We ran r2SCAN on Cu15Zn4In in P4/mmm and found that its nearest neighbours (Cu–Cu) is 2.55 Å, its nearest neighbours (Cu–Zn) is 2.55 Å and its nearest neighbours (Cu–In) is 2.60 Å.

We ran r2SCAN on Ba<sub>2</sub>N<sub>2</sub>Ni<sub>3</sub> in Aea2 and found that its nearest neighbours (Ni–N) is 1.77 Å and its nearest neighbours (Ba–N) is 2.83 Å.